DFT results

H-transfer step from adsorbed CHCHCCH(O)CH2CH2CC to the Ir(100) surface, CHCHCCH(O)CH2CH2CC* → CCHCCH(O)CH2CH2CC* + H* by rev-vdW-DF2 (remark: not checked against measurements) -> surface reaction energy ΔE, each adsorbate in its own cell 0.32 eV
Co solute at the fcc Cu Σ5 (001) twist boundary, substituting for Cu, 1.56 solute atoms per nm² by PBEsol + Landauer transport (remark: the same calculation in r2SCAN missed its lab check on pure metals' clean boundaries; the functionals differ widely on the added resistance; what a magnetic solute adds depends strongly on the functional; may not be converged) -> spin-up channel area-specific resistance 0.324 fΩ m², spin-down specific resistance 0.748 fΩ m²